At the r²SCAN+rVV10 level, BeInCl3 in C2/m, no. 12 shows a formation energy of -1.44 eV per atom.

At the DFT-r2SCAN level, NbGe2 in I4/mmm, no. 139 shows a mean interband ε2 from 800 to 2500 nm of 25.

At the r²SCAN+rVV10 level, Cs4VTe4 in P4_2/nmc, no. 137 shows a formation energy of -1.05 eV per atom.

At the r²SCAN+rVV10 level, K2Te3 in Pnma, no. 62 shows a mean Bader basin volume (K) of 22.6 Å³ and a mean Bader basin volume (Te) of 46.2 Å³.

At the r²SCAN+rVV10 shifted to the HSE06 gap level, K2LaSmS4 in P2/m, no. 10 shows a refractive index at long wavelengths of 2.16, an electronic permittivity of 4.65, a refractive index at 589 nm of 2.26, a birefringence at long wavelengths of 0.116, a birefringence at 589 nm of 0.146 and a Abbe number of 14.

At the r²SCAN+rVV10 level, CaCuScTe3 in Pnma shows an electrons per atom (filled shells, Cu 3d) of 9.8, a band centre from the valence band top (filled shells, Cu 3d) of -2.62 eV, an electrons per atom (filled shells, Sc 3d) of 1.7, a band centre from the valence band top (filled shells, Sc 3d) of -2.74 eV, an electrons per atom (filled shells, Te 5s) of 1.8 and a band centre from the valence band top (filled shells, Te 5s) of -11.38 eV.

At the DFT-r2SCAN level, SrLaIn6 in Pmm2, no. 25 shows a quadrupole coupling size (La) of 8.66 MHz and a highest NQR line (La) of 1.86 MHz.

At the DFT-r2SCAN level, Ba3Rh4Sn4 in I-43m shows a nearest neighbours (Rh–Sn) of 2.66 Å and a nearest neighbours (Ba–Sn) of 3.39 Å.